Q: What does DFT-r2SCAN give for a neutral Se vacancy in Zn3Ga2Se6 in R3?
A: The change of the net moment by a vacancy is 0.00 μB.

Task: estimate the DFT-PBEsol result for YHf3N4 in R-3m, #166.
Answer: bulk modulus 253 GPa